At the DFT-HSE06 level, a Si dangling bond (backed by three O) with P in place of the Si near the interface of SiO2 on Si(001) (model 2) (2.6 Å from interface 1 on the amorphous SiO2 side) (remark: one site in one model; not checked against measurements) shows a passivation reaction energy (negative if exothermic) exchanging atoms with black P and Si (Fermi level at mid-gap of Si) of 0.43 eV.